First-principles data

Al5Pt2La (space group Immm) / r²SCAN / small-sphere absorption in water over the 400–700 nm range: 14 μm²/μm³ / small-sphere absorption in water over the 700–1350 nm range: 5.7 μm²/μm³
TaSe3 (space group P2_1/m) / r²SCAN+rVV10 / ε′(633 nm): 3.2 / imaginary permittivity ε″ at 633 nm: 5.6
PrAs (space group P4/mmm) / r²SCAN+rVV10 / small-sphere absorption in water over the 400–700 nm range: 12 μm²/μm³ / small-sphere absorption in water over the 700–1350 nm range: 3.6 μm²/μm³
Rb3Mn2I2Br5 (space group I4/mmm) / r²SCAN+U+rVV10 / magnitude of the spin contribution to the manganese magnetic moment in the presence of SOC: 4.52 μ_B